Calculations on barium lead zirconium oxide (Ba₂PbZrO₆) (space group P4/mmm, #123) with DFT (PBEsol) yield a ΔH_f of -2.6 eV/atom.

Calculations on ruthenium hydride (RuH₃) (space group R3̄c, #167) with r2SCAN meta-GGA yield a N(E) within ~0.2 eV of E_F of 0.253 states/eV per atom, a spin polarization P close to the Fermi level of -68.99 % and a largest local magnetic moment (spin contribution) of 0.495 μB.

With r2SCAN meta-GGA, we obtain for a sheet of tantalum diselenide (TaSe₂) (uniaxial Δa/a_0 = -0.75%, with a the shortest lattice vector) a N(E) within ~0.2 eV of E_F of 0.765 states/eV per atom, a strain-induced change in total energy of 0.593 meV per atom and an in-plane uniaxial stress (+ tensile, − compressive) of -0.738 N/m.

With PBE+U, we obtain for cobalt titanium oxide (Co₂TiO₅) (space group Cmcm, #63) a cell volume per atom of 10 Å³/atom.